| Compound | Symmetry | System | Method | Substitution energy E_sub [eV] |
|---|---|---|---|---|
| AlLa₅Se₈ | I4̄ | P_Se center (site 1 of 2), 1 in 16 | PET-OMat-S (machine-learned potential) | 1.1 |